Simulation summary

[B3LYP-D4/C-PCM] the first transition state in the aqueous cleavage of the Si-N bond of Si(NHSiH3)F2-NHSiH3 (a cluster model of silicon nitride) by HF2⁻, 3 further explicit waters, etchant at 1 mol/L, associative path; at this point: Si-F forms: Si–N distance to the leaving group = 1.689 Å, magnitude of the imaginary vibrational frequency = 53 cm^-1, incipient Si–F bond length = 2.831 Å, angle of the bond being formed to the leaving-group bond = 73 deg
[HISS] defect complex of an oxygen vacancy and an added fluorine atom near the a-HfO2/a-In3GaZn2O8 heterointerface, 5.1 Å into the amorphous HfO2 from interface 1 (remark: one site in one model; the defect moves or rebonds away from this site; a lower structure may be missing; not checked against measurements): fluorine binding energy (positive when bound, relative to the free atom) for E_F at the top of the valence band of amorphous In3GaZn2O8 = 2.84 eV, binding energy with respect to atomic F (positive = exothermic binding) at E_F = E_V + E_g/2 of amorphous In3GaZn2O8 = 4.43 eV, E_bind of F (isolated-atom reference, positive = stable against loss of the atom), E_F at the amorphous In3GaZn2O8 CBM = 6.02 eV
[r2SCAN meta-GGA] rhombohedral Ir3MgSi7 (space group R-3c), r2SCAN structure: ρλ along the a axis at constant λ = 26.5 ×10⁻¹⁶ Ω m², (ρ₀λ)_c, constant mean free path = 28.0 ×10⁻¹⁶ Ω m², ρ×λ figure of merit (constant mean free path, from the isotropic average of the conductivity tensor) = 27.0 ×10⁻¹⁶ Ω m²
[r2SCAN-D4//ωB97X-D3(BJ)] Br⁻ + Al channel in DEA to gaseous AlBr (remark: not checked against measurements): thermodynamic threshold energy at 0 K = 1.17 eV
[HSE06 (relaxed in HSE06)] H_i in a-In-Ga-Zn-O (In:Ga:Zn = 4:1:1), Fermi level at the conduction band minimum, against ½H2 (remark: a learned potential made the glass; not checked against measurements): standard deviation over samples of the lowest formation energy among all sites, charge +1 = 0.22 eV, between-sample standard deviation of the formation energy at the energetically most favorable site for charge -1, with the -1 state restricted to the hydride = 0.15 eV
[r2SCAN meta-GGA] Ti2Rh (space group I4/mmm): length of lattice vector a = 3.050 Å, unit cell dimension c = 9.811 Å [lab value: a = 3.078, c = 9.882 Å (MoSi2 type)]
[r2SCAN+rVV10] polar orthorhombic Pca2_1 phase of HfO2 with 12.5% of its cations replaced by Al plane by plane in adjacent planes normal to its a axis and 3.12% of its O sites vacant for charge compensation, stress-free, Hf28Al4O62 cell, single domain, axis 1 the long one and 3 along the polarization as counted from fluorite (remark: not checked against measurements): stiffness matrix element C11 = 285 GPa, stiffness matrix element C22 = 375 GPa, stiffness matrix element C33 = 370 GPa, stiffness matrix element C23 = 122 GPa, stiffness matrix element C13 = 78 GPa, stiffness matrix element C12 = 114 GPa
[HSE06 on r2SCAN geometries] amorphous In-Ga-Zn oxide (In:Ga:Zn = 10:1:1), Ga atom (bonded to 4 O; 3.62 Å from the defect) at an O vacancy (charge +2; the missing O was bonded to 2 In, 1 Ga and 1 Zn; nearest metals Zn at 1.9 Å, In at 2.3 Å, In at 2.5 Å, Ga at 2.5 Å and Ga at 3.6 Å) (remark: such values missed their lab check; a learned potential made the glass; the sign means little, as η is near 1): NQCC C_Q for Ga-71 = -15.6 MHz
[r2SCAN+rVV10] polar orthorhombic (Pca21) ZrO2 with Al on 3.12% of the cation sites and F on 1.56% of the anion sites, stress-free, one quasi-random Zr31AlO63F cell, uniform polarization reversal with oxygen crossing the cation planes, through Pbcm: mean anion displacement between the two polarization states, relative to the cations = 0.731 Å, path-averaged dynamical charge of the anion = -1.99 e
[PBEsol on HSE06 geometries] diamond cubic Si (space group Fd-3m), Sn on Si's site next to interstitial C, charge +1, spin 1/2, about Cs symmetry, nucleus: Si with 4 Si at 2.31 to 2.36 Å, 3.39 Å from the atom with the most spin, mean of 2 alike (remark: sensitive to the k-mesh; rough, as it's sensitive to the k-mesh; the isotropic part lacks core polarization): isotropic part of the ²⁹Si hyperfine tensor = -25.7 MHz, anisotropic part b of the silicon-29 hyperfine interaction (where A∥ = a + 2b) = -1.61 MHz
[CCSD(T) with measured sublimation enthalpies] overall reaction Ru(CO)4 (g) → Ru (s) + 4 CO (g): reaction enthalpy ΔH at T = 298 K = 0.55 eV
[rev-vdW-DF2] adsorbed Co(cyclo-C(CHCH3)CHCHCHCH) on the (0001) facet of cobalt: minimum Co-Co bond length between adsorbate and surface = 2.19 Å, smallest bond length between C of the adsorbate and Co of the surface = 2.06 Å, Co–C bond length in the adsorbate = 1.96 Å, max. C-C bond length (adsorbate) = 1.52 Å
[HSE06 on r2SCAN geometries] non-crystalline In–Ga–Zn oxide with [In]:[Ga]:[Zn] = 5:1:3, O atom (bonded to 2 In, 1 Ga and 1 Zn; 3.41 Å from the defect) at interstitial H (charge +1; as a hydroxyl; nearest metals In at 2.5 Å, In at 2.6 Å, In at 2.7 Å, In at 2.7 Å and In at 3.0 Å) (remark: such values missed their lab check; a learned potential made the glass): nuclear quadrupole coupling constant C_Q of ¹⁷O = -3.83 MHz
[transition-state theory with Eckart tunneling on PW6B95-D3(BJ)//ωB97X-D3(BJ)] the gas-phase reaction CoCp(CO) + Si(OH)(NH2)3 → CoH(OSi(NH2)3)Cp(CO), second reactant: a molecular model of a silanol on nitride; surface modeled: silicon nitride (remark: not checked against measurements; needs a change of spin, so may be far slower): log₁₀ k_∞ at 100 °C (singlet PES, k_∞ in cm³ molec⁻¹ s⁻¹) = -31.0, log₁₀ k_∞ at 200 °C (singlet PES, k_∞ in cm³ molec⁻¹ s⁻¹) = -28.1, log₁₀ k_∞ at 300 °C (singlet PES, k_∞ in cm³ molec⁻¹ s⁻¹) = -26.1, log₁₀ k_∞ at 400 °C (singlet PES, k_∞ in cm³ molec⁻¹ s⁻¹) = -24.7
[ωB97M-V//ωB97X-D3(BJ)] reaction TaHF(g) + e⁻ → TaF(g) + H⁻(g) (remark: not checked against measurements; a ground state's spin is unsure): thermodynamic threshold energy at 0 K = 1.92 eV
[r2SCAN on r2SCAN+rVV10 geometries] clean Cu(111), reacted Ge2H6 (split into Ge2H5 (on Cu) and H (on Cu)), coverage 1.14 per nm² (remark: other products may be lower): Φ (with adsorbate) = 4.38 eV